[r²SCAN] Zn on the Si sublattice at the (011) twin in C54 TiSi2, 3.53 solute atoms per nm², with a the shortest axis and c the longest: shortest Zn-Si distance = 2.35 Å, shortest Zn-Ti distance = 2.55 Å, Bader charge of the Zn solute = -0.25 e, expansion normal to the boundary, relative to the clean one = 0.07 Å